DFT results

BLYP gives Hf2PdN (space group R3m) a volume of 15.9 Å³ per atom.